1. SnO2 [I-42d]: DFT-HSE06 bulk elastic modulus 16 GPa [experimental value: SnO2 (P42/mnm): bulk modulus = 205 GPa]
2. L12 PdCu3 [Pm-3m]: DFT-r2SCAN bulk elastic modulus 169 GPa
3. TiTa3 [Fm-3m]: BEEF-vdW bulk elastic modulus 173 GPa
4. MgHg2S3 [Cc]: DFT-PBEsol bulk elastic modulus 59 GPa
5. CaCrIrGe2 [I-4m2]: DFT (LDA) bulk elastic modulus 119 GPa
6. Al2CrTeO8 [Cmmm]: PET-OMat-S (machine-learned potential) bulk elastic modulus 198 GPa
7. RbInAsH [P63mc]: vdW-DF3-opt1 bulk elastic modulus 30 GPa
8. Bi6Se5 [C2/m]: PET-MAD-S 1.6 (machine-learned potential) bulk elastic modulus 34 GPa
9. Sr2Ca3Ir2 [C2/m]: DFT-r2SCAN bulk elastic modulus 36 GPa
10. VRh2Ga [I4/mmm]: MACE-MPA-0 (machine-learned potential) bulk elastic modulus 198 GPa
11. HfTa2N [Cmc21]: MACE-MPA-0 (machine-learned potential) (remark: doubtful: it relaxed to a cell whose proportions differ from the given one's by over 8%) bulk elastic modulus 220 GPa
12. HfVSeTe3 [Pm]: r²SCAN+rVV10 bulk elastic modulus 32 GPa